compound  symmetry  functional  bulk modulus [GPa]
V₄Mo₂O₁₃  P1, #1  r2SCAN+U  69
NdPdZn  P6̄2m, #189  r²SCAN  87
La₃B₆C₂N  C2/m, #12  r²SCAN  146
Mg₁₅Zn  P6̄m2, #187  r²SCAN  41
Bi2Te3-type indium sesquitelluride  -  r2SCAN+rVV10  35
MgZn₃Te₄  Pmn2₁, #31  r2SCAN+rVV10  48
orthorhombic magnesium germanium nitride  -  r²SCAN  162
Ta₂CoB₂  Immm, #71  r²SCAN  287
Y3GaN2  P63/mmc  DFT-LDA  118
LiNi₂Cu₃  P4mm, #99  r2SCAN+rVV10  140
C₅H₇ON₃S·3H₂O  P1̄, #2  r2SCAN+rVV10  16
GeSiO₄  Cmmm, #65  r²SCAN  283
La₂Pd₂Al  C2/c, #15  r²SCAN  80
Th₂CN  R3̄m, #166  GGA-PBEsol  168
AgSc₅S₈  C2/m, #12  r²SCAN  70
alpha-Ta₃P  -  r²SCAN  231